GGA-PBEsol gives La<sub>2</sub>Co<sub>2</sub>BC<sub>3</sub> in P1 an energy of mixing from LaCoC2 and LaCoB2 in the Cc structure of -4.054 meV/atom.